First-principles data

Formula & Symmetry & System & Theory & Remark & Result \\
\hline
am-Al2O3 with a surface OH concentration of 7.2 per nm² & - & surface O atom (bonded to H and 2 Al; donating an H bond to O; 1.3 Å below the surface's top heavy atom) & PBEsol ΔSCF on r2SCAN+rVV10 geometries & one small patch, and a learned potential made the glass; the surface is metastable, as it has a lower form & O 1s core-electron binding energy (CEBE) relative to vacuum after calibration to a single measured line 537.29 eV; O 1s binding energy shift relative to the substrate peak 1.25 eV \\
surface reaction CNH* → CN* + H* on the Al-terminated γ-TiAl(110) surface & - & - & RPBE//rev-vdW-DF2 & - & activation energy from the adsorbed reactant 0.96 eV \\
Co(0001) (clean surface) & - & reaction MoO2Cl2 → MoOCl2* + O* at a full inhibitor layer of aniline (bound by aniline → C6H6N* + ½ H2; 2.0 per nm²), less one molecule per cell,, surface cell area 1.47 nm² & r2SCAN+rVV10 & not checked against measurements; the inhibitors move aside, over an unknown barrier & energy change of reaction from isolated reactants to adsorbed products -2.34 eV \\
Cu2O(100) with 5.6 bridging OH/nm² (model of native copper oxide) & - & reaction O-H* + TiCl4 → O-TiCl3* + HCl, surface cell area 1.43 nm² & r2SCAN+rVV10 & - & Bader charge on the reacting O atom in the transition state -1.21 e; Bader charge on the reacting H atom in the transition state 0.58 e; Bader charge on the reacting Ti atom in the transition state 2.05 e; Bader charge on the reacting Cl atom in the transition state -0.70 e \\
gaseous SbMe2Cl & - & - & PBE0-D3(BJ) & - & μ 2.91 D; energy of the highest-lying occupied molecular orbital -7.04 eV; calculated energy difference between the LUMO and the HOMO 5.84 eV; zero-point vibrational energy 192.9 kJ/mol; standard molar entropy S°_m(298 K) 359 J/(mol K); harmonic frequency of the strongest IR band 351 cm-1 \\
fluorine-doped R3m InGaZnO4 with a dopant concentration of 3.1×10²¹ cm⁻³ (6.25% of the oxygen sites) & - & crystal with Ga and Zn in separate layers, periodic array of neutral dopants, site beside 1 Ga and 3 Zn, at the undoped r2SCAN lattice, site symmetry 3m, no spin-orbit coupling & TASK on r2SCAN geometries & not checked against measurements; another form is close in energy, and other methods may prefer it & EV(doped) − EV(undoped) with the host cores aligned -0.298 eV; retained spectral weight at the valence band maximum (VBM) 72 %; VBM weight on F 0.8 %; host-core-aligned shift of the conduction band minimum (CBM) with doping -0.263 eV; unfolded weight at the conduction band edge Ec 98 %; F contribution to the conduction band minimum 0.9 % \\
bare, unpassivated (110) RuAl & - & Hf atom (in C11H22HfN3; bonded to 3 N and C, and to Ru and Al of the surface) of reacted HfCp(NMe2)3 (split into C11H22HfN3 (on Al and Ru) and H (on Ru)), surface coverage 1.00 nm⁻² & r2SCAN on r2SCAN+rVV10 geometries & other products may be lower & Bader effective charge of hafnium in the ground state 2.21 e; net Bader charge of the core-ionized hafnium atom, core-hole charge included 2.02 e; adsorbate's uptake of Bader electrons in response to core ionisation (overstates the charge transfer) 0.94 \\
pristine (100) surface of TiN & - & reaction Ru(PhEt)(Et-chd) → Ru(PhEt)* + Et-chd* (Ru(PhEt)(Et-chd) = (1-ethyl-1,4-cyclohexadiene)(ethylbenzene)ruthenium) at a full inhibitor layer of bis(dimethylamino)dimethylsilane (bound by SiMe2(NMe2)2 → SiC4H12N* + C2H6N*; 1.1 per nm²), surface cell area 1.78 nm² & r2SCAN+rVV10 & not checked against measurements; a spectator ligand has slipped on or left its metal & energy change of reaction from isolated reactants to adsorbed products -0.48 eV \\
the Σ19 (331)[1-10] symmetric tilt grain boundary in bcc Nb & - & - & r2SCAN meta-GGA & may depend on the cell's size & largest interstitial void radius, measured to the nearest nucleus 2.18 Å \\
amorphous In-Ga-Zn-O (In:Ga:Zn = 2:1:3) & - & O atom (bonded to 1 In and 3 Ga at 1.86 to 2.33 Å), pristine, quenched model 1 & r2SCAN with semicore states & such values missed their lab check; a learned potential made the glass; the sign means little, as η is near 1 & ¹⁷O quadrupole coupling constant (C_Q) 2.64 MHz \\
SnSe2 bilayer with antiparallel layers shifting laterally from AbC AcB to AbC BaC stacking order & - & under a normal load of 8 GPa, stacking sequence read from the bottom, uppercase = anion & DFT-LDA & not checked against measurements & a (constrained to the monolayer lattice constant aML) 3.771 Å; change in the electrostatic potential jump, upper minus lower vacuum -162.6 mV; out-of-plane 2D switchable polarisation (magnitude of ΔPz/2) 0.720 pC/m; activation energy for interlayer sliding 97.98 meV per unit cell; interlayer sliding barrier per unit area 7.955 meV Å⁻²; ideal interlayer shear strength 1842 MPa \\
a (111) superlattice of perovskite SrTiO3 and SrHfO3 & - & 1 and 1 cation planes in turn, stress-free, space group P21/c, pseudocubic axes a ≤ b ≤ c, single domain at 0 K and fixed strain & r2SCAN+rVV10 with PBEsol's Born charges and ε∞ & this method missed its lab check; omits the quantum motion that keeps real SrTiO3 non-polar & min. principal dielectric constant (static) 46.2; intermediate principal static relative permittivity 52.7; highest principal value of the static permittivity tensor 59.2 \\
MoP & No. 187 & unsupported 0.8-nm-thick nanosheet with (0001) faces, made, 5 atomic layers thick, Mo-terminated top and bottom, top side covered with 5.5 ordered O adatoms per nm², current in the [11-20] direction at 300 K & r2SCAN meta-GGA & not checked against measurements & ballistic-limit G/W 5.86 G₀/nm; area-normalized ballistic conductance 0.572 ×10¹⁵ S/m²; ballistic conductance per unit area normalised by its bulk value 0.953; conductivity normalised by its bulk value at the same constant τ 0.388 \\
RhI3(a) → RhI2(a) + I(a) on the Rh(111) facet & - & - & harmonic transition-state theory on optB88-vdW//rev-vdW-DF2 & the same calculation in rev-vdW-DF2 missed its lab check on barriers & log10 kf(200 °C) in s⁻¹ 10.7; log10 kf(300 °C) in s⁻¹ 11.0; log10 kf(400 °C) in s⁻¹ 11.3; log10 of the reverse rate constant in s⁻¹ at 300 °C, per site at unit coverages 10.7; log10 of the probability of reaction per surface impingement from the gas at 300 °C 0.0 \\
Cu(111) (clean surface) & - & reaction C6H13S* → C6H13* + S* at a full inhibitor layer of hexanethiol (bound by HexSH → C6H13S* + ½ H2; 6.1 per nm²), surface cell area 1.48 nm² & optB88-vdW//r2SCAN+rVV10 & r2SCAN+rVV10 missed its lab check on layers' densities and losses; the products may lie far above their lowest places & heat of reaction at the DFT energy level (ΔE), to adsorbed products 1.26 eV \\
O vacancy in amorphous In–Ga–Zn–O with a cation ratio In:Ga:Zn of 4:1:1 & - & 174-atom supercell, sample 3 & r2SCAN + transition-state theory & a learned potential made the glass; not checked against measurements & log10 of the defect diffusivity in cm²/s, charge +2, 100 °C -17.9; log10 of the defect diffusivity in cm²/s, charge +2, 200 °C -14.6; log10 of the defect diffusivity in cm²/s, charge +2, 300 °C -12.5; log10 of the defect diffusivity in cm²/s, charge +2, 400 °C -11.0 \\
beta-Si3N4 & P63/m & Ge on N's site, charge +2, spin 1/2, on the N site with 3 Si at a mean 1.73 Å, about C1 symmetry, nucleus: Ge with 1 N at 2.07 Å and 3 Si at 2.23 to 2.35 Å, part of the defect and with the most spin & PBEsol on HSE06 geometries & this charge is never the stable one & germanium-73 quadrupole coupling constant (QCC) 155 MHz; site spin magnetisation (Voronoi-cell integration) 0.301 electrons \\
capture of a free electron by vapor-phase CoCl2(NH2) with dissociation to CoCl2⁻ + NH2 & - & - & r2SCAN-D4//ωB97X-D3(BJ) & not checked against measurements & thermodynamic threshold (T = 0 K) -0.59 eV \\
KSn2 & No. 194 & relaxed using the r2SCAN functional & DFT (PBEsol) & - & a-axis ρ₀λ figure of merit in the constant-mean-free-path approximation 16.6 ×10⁻¹⁶ Ω m²; c-axis ρ₀λ figure of merit in the constant-mean-free-path approximation 18.7 ×10⁻¹⁶ Ω m²; ρ0λ from the directionally averaged conductivity in the constant-mean-free-path approximation 17.2 ×10⁻¹⁶ Ω m² \\
a-InGaZnO4 at a low density of 4.75 g/cm³ & - & Zn atom (bonded to 4 O; 3.95 Å from the defect) at an O vacancy holding one H (charge +1; as H on metal; the missing O was bonded to 2 In, 1 Ga and 1 Zn; nearest metals Zn at 2.1 Å, Ga at 2.2 Å, In at 2.6 Å, In at 2.7 Å and Ga at 3.3 Å) & LAK on r2SCAN geometries & such values missed their lab check; a learned potential made the glass & ⁶⁷Zn NMR quadrupolar coupling parameter C_Q 32.5 MHz \\
solid Zr(hmds)2Cl2 & - & molecular crystal, space group P212121, 4 formula units per primitive cell, hypothetical packing copied from the Ti analogue & PBE0-D4//rev-vdW-DF2 & the same calculation in rev-vdW-DF2 missed its lab check on differences between like compounds; the real compound may be bridged, and far less volatile & vibrationless sublimation energy Δ_subE at 0 K 106.9 kJ/mol; ΔH_sub(298 K) estimated as ΔE_static − 2RT 102.0 kJ/mol; dispersion component (D4) of the static energy of sublimation 124.0 kJ/mol \\
amorphous In-Ga-Zn-O (In:Ga:Zn = 2:1:2) & - & O atom (bonded to 1 In, 1 Ga and 2 Zn; to 1 In, 1 Ga and 3 Zn without the defect; 3.38 Å from the defect) at an O vacancy (charge 0; the missing O was bonded to 1 In and 2 Ga; nearest metals Ga at 1.6 Å, Ga at 1.6 Å, In at 2.7 Å, Ga at 3.2 Å and Zn at 3.3 Å) & HSE06 on r2SCAN geometries & such values missed their lab check; a learned potential made the glass & ¹⁷O quadrupole coupling constant (C_Q) 2.79 MHz \\
hydrogen-terminated silicon (100) 2×1 surface with one hydrogen atom on every dimer atom & - & ordered monolayer of the alkene C13H26 (Si-H* + R-CH=CH2 → Si-CH2CH2R*, R = undecyl), 3.38 × 10¹⁴ molecules/cm², 2 per cell & BEEF-vdW on rev-vdW-DF2 geometries & not checked against measurements & grafting energy per molecule from the vapour onto the ungrafted surface (favourable when negative) -1.72 eV \\
W(110) (clean surface) & - & reaction MeSO3H → CH3O3S* + H* (by C-H scission; MeSO3H = methanesulfonic acid), 10 Pa gas pressure, 1.13 nm² cell & transition-state theory on optB88-vdW//r2SCAN+rVV10 & r2SCAN+rVV10 missed its lab check on sticking probabilities; a lower path may exist; a lower, reacted state exists; with estimated vibrations & common logarithm of the forward reaction rate coefficient (per second, from the adsorbed state) at 250 °C 5.9 \\
single gas-phase pair of neutral Zn and Cd atoms & - & lowest state found, a positive value means Cd is the positive end of the dipole & scalar-relativistic r2SCAN & - & μ at 0.8 Å separation -1.18 D; μ at 0.9 Å separation -0.70 D; μ at 1 Å separation -0.41 D; μ at 1.1 Å separation 0.01 D; μ at 1.2 Å separation -0.11 D; μ at 1.3 Å separation -0.02 D \\
Al(CH3)* dissociation into Al* and CH3* on Ru(10-15) & - & - & harmonic transition-state theory on rev-vdW-DF2 & this method missed its lab check on barriers & log10 kf(200 °C) in s⁻¹ 10.5; log10 kf(300 °C) in s⁻¹ 10.7; log10 kf(400 °C) in s⁻¹ 10.8; log10 of the reverse rate constant in s⁻¹ at 300 °C, per site at unit coverages 8.4 \\
monoclinic HfO2 & No. 14 & Hf-site Ba (BaHf), overall spin moment 0 μB when the defect charge is 0, 1 μB when it is -1 & DD-r2SCAN & one charge is never the lowest (negative U); from an extrapolated curve; such barriers missed their lab check, and real ones can be far lower & classical barrier to electron trapping by the defect in charge state 0, from configuration-coordinate curves 0.02 eV; Eb (Marcus), electron capture, q = 0 0.11 eV \\
F-loss channel forming TeO2F⁻ in DEA to gaseous TeO2F2 & - & - & r2SCAN-D4//ωB97X-D3(BJ) & not checked against measurements & thermodynamic threshold (T = 0 K) -0.79 eV \\
symmetrical tilt grain boundary (10-12)[1-210] in hcp osmium & - & - & DFT (PBEsol) & the same calculation in r2SCAN missed its lab check & grain boundary energy 1.334 J/m² \\
amorphous In-Ga-Zn-O (In:Ga:Zn = 4:2:3) & - & In atom (bonded to 6 O; 2.73 Å from the defect) at interstitial H (charge -1; as a hydroxyl; nearest metals Zn at 2.3 Å, Zn at 2.5 Å, Zn at 2.7 Å, In at 2.7 Å and In at 2.8 Å) & r2SCAN meta-GGA & such values missed their lab check, which had only other elements; a learned potential made the glass; it may ionize in a larger cell; metals trap two of the electrons, and in HSE06 such forms are almost never as stable as charge +1 & nuclear quadrupole interaction constant C_Q(¹¹⁵In) -163 MHz; quadrupolar asymmetry 0.57 \\
single gas-phase pair of neutral B and Bi atoms & - & lowest state found, head-on (180° c.m. scattering), c.m. energies & scalar-relativistic CCSD(T) & not checked against measurements & apsis of the collision at 300 eV 0.658 Å; apsis of the collision at 1000 eV 0.4425 Å \\
interstitial H near the interfaces of SiO2 on 4H-SiC(0001) and (000-1) & - & 1.2 Å into the amorphous SiO2 from interface 1, the Si face, (0001), of 4H-SiC against SiO2, bonded to 1 C at charge +2, bonded to 1 Si at charge -1 & HSE06 hybrid DFT & one site in one model; includes a wider rearrangement of the stack; this method missed its lab check & spacing of the (q/q−1) and (q+1/q) charge transition levels, U_eff = ε(q/q−1) − ε(q+1/q), at q = +1 2.03 eV; spacing of the (q/q−1) and (q+1/q) charge transition levels, U_eff = ε(q/q−1) − ε(q+1/q), at q = 0 1.13 eV \\